DFT results

| Compound | Symmetry | Method | Remark | Compression modulus [GPa] |
|---|---|---|---|---|
| Ni6Ag2Sn4BiSb | P1 | PET-OMat-S (machine-learned potential) | - | 97 |
| niobium tungsten vanadium oxide Nb2WVO8 | Cmmm, No. 65 | GGA-PBEsol | not the ground state; doubtful | 245 |